DFT-r2SCAN gives Ti2Nb3N5 (C2/m) ([100] axis strained uniaxially by -1%) a longest Nb–neighbour distance in the first coordination sphere of 2.220 Å and a mean lateral strain ε_lat of 0.509 %.
DFT (LDA) gives zinc silicon nitride (R3m) a harmonic average of the effective mass of holes over crystal directions of 0.621 m_e.
MACE-MPA-0+D3(BJ) (machine-learned potential) gives PbBi2ZrO6 (R3) an elastic stiffness constant C44 of 25.48 GPa, a Poisson's ratio (Voigt–Reuss–Hill average) of 0.390, a longitudinal wave velocity of the polycrystalline aggregate of 3.433 km s⁻¹, a v_t (polycrystal) of 1.460 km s⁻¹ and a Debye characteristic temperature from elastic data of 195.0 K.
DFT-PBEsol predicts that VCoSi (F-43m) (-2% biaxial strain in the (001) plane) has a conduction-band effective mass of 0.24 m_e.